Simulation summary

According to PBEsol, Ag₃Mg [#194] (keeping the MgCd₃ lattice) has a DOS at the Fermi level of 0.274 states/eV per atom.
At the PBE level, TiTa [Cmmm] shows a DOS at the Fermi level of 1.744 states/eV per atom and a Fermi velocity averaged over the Fermi surface of 3.672 10⁵ m/s.
At the LDA level, AuCoSn2 [Imm2] shows a DOS at the Fermi level of 0.524 states/eV per atom.
At the LDA level, RhRu [#10] (biaxially strained by +2.25% in the (010) plane) shows a DOS at the Fermi level of 1.177 states/eV per atom.
According to PBEsol, Sn₂NiPd [#31] (keeping the PdNiGe₂ lattice) has a DOS at the Fermi level of 0.238 states/eV per atom.
According to PBEsol, InNi₃N [#221] (remark: doubtful) has a DOS at the Fermi level of 0.386 states/eV per atom.
According to PBE, WC-type NbN has a DOS at the Fermi level of 0.110 states/eV per atom.
At the PBEsol level, NiIrPt₂Si₄ [#6] shows a DOS at the Fermi level of 0.245 states/eV per atom.
At the optB88-vdW level, Ta₂O₃Se [#156] shows a DOS at the Fermi level of 1.412 states/eV per atom.
At the LDA level, A15 Mo₃Ge (keeping the Mo₃Pt lattice) shows a DOS at the Fermi level of 0.428 states/eV per atom.
At the PBEsol level, PbZrS [#129] (-4.5% equibiaxial strain in (001), other strain components zero) shows a DOS at the Fermi level of 0.396 states/eV per atom, a strain energy per atom of 78.59 meV/atom and an average in-plane stress (tensile positive) of -14.83 GPa.
At the PBEsol level, LuAuSn [P63mc] (at 3 GPa) shows a DOS at the Fermi level of 0.149 states/eV per atom.